DFT results

Calculations on a neutral Bi vacancy in BiSbO4 (Cmmm) (24-atom cell) with AM05 (remark: doubtful) yield a net spin moment of the cell of 0.425 μB and a largest spin moment on one atom of 0.050 μB.
With RPBE, we obtain for neutral V$_\text{Sn}$ (next to 4 Sn) in cubic ordered Ge$_{0.125}$Sn$_{0.875}$ (P$\bar{4}$3m) (32-atom supercell, Sn-rich conditions) (remark: doubtful: it includes the strain energy of another functional's geometry) a formation energy of 1.34 eV.